DFT results

At the DFT-r2SCAN level, an O atom (bonded to 1 In and 2 Ga at 1.80 to 2.25 Å) in amorphous InGaZnO4 (cooled at 3 K/ps) (defect-free, quenched sample 2) (remark: such values missed their lab check; a learned potential made the glass; the sign means little, as η is near 1) shows a nuclear quadrupole coupling constant C_Q of ¹⁷O of 5.38 MHz and a η (EFG) of 0.94.